DFT results

When Bi<sub>S</sub> in Ag<sub>3</sub>AsS<sub>4</sub> (I-42m) (1 in 32) is calculated with DFT (r2SCAN), the substitutional energy is 1.40 eV.